DFT results

Pd₃P₄S₂ (P2₁/c, monoclinic), wavelength: 630, thickness: 500, diameter: 5, bias: 0, gap: HSE06, bands: semilocal, shift: 0.17; a photodiode's simulation (drift-diffusion from r²SCAN+rVV10 and HSE06, with an input set by hand) (remark: with an input set by hand); quantum efficiency η at λ = 630 nm: 38 %
MoAs2Te2 (P3m1), wavelength: 630, thickness: 500, diameter: 5, bias: 0, gap: HSE06, bands: semilocal; a photodiode's simulation (drift-diffusion, with HSE06's gap and AMSET on r²SCAN's bands); quantum efficiency η at λ = 630 nm: 100 %; saturation current density J_sat: 848.6 A/cm²